DFT results

We ran GLLB-SC on N8 Si1 Sn5 in R-3m, rhombohedral and found that its mean electron mass is 0.16 electron masses.